DFT results

Calculations on SrCaPb2Ti4O12 (I4/mmm) with DFT (PBE) (remark: doubtful: the cell and its end members may not have kept one structure) yield an energy of mixing from SrPbTi2O6 and CaPbTi2O6 in the P4/mmm structure of 0.710 meV/atom.